Fe on Ga's site next to Zn on Ga's site in wurtzite GaN (P63mc) (charge -1, spin 5/2, about Cs symmetry, nucleus: Ga with 4 N at 1.91 to 1.96 Å, 3.16 Å from the atom with the most spin, mean of 2 alike) was studied in HSE06, where its CQ(⁶⁹Ga) equals -10.0 MHz, its asymmetry parameter of the electric-field-gradient (EFG) tensor equals 0.17, its Voronoi atomic spin population ρ equals 0.013 electrons, its s-orbital spin population in the atom's PAW sphere equals 0.002 electrons, its p-orbital spin population in the atom's PAW sphere equals 0.008 electrons and its Nd↑ − Nd↓ in the atom's PAW sphere equals 0.004 electrons.
A Hf atom occupying a Ga lattice site neighboring an O interstitial in beta-gallium oxide (charge 0, spin 1/2, on the Ga site with 6 O at a mean 2.00 Å, about C1 symmetry, nucleus: Ga with 6 O at 1.86 to 2.19 Å, 3.34 Å from the atom with the most spin) was studied in HSE06 (remark: this charge is never the stable one), where its CQ(⁶⁹Ga) equals -25.4 MHz, its asymmetry parameter of the electric-field-gradient (EFG) tensor equals 0.29, its Voronoi atomic spin population ρ equals -0.002 electrons, its s-orbital spin population in the atom's PAW sphere equals -0.002 electrons, its p-orbital spin population in the atom's PAW sphere equals -0.002 electrons and its Nd↑ − Nd↓ in the atom's PAW sphere equals 0.001 electrons.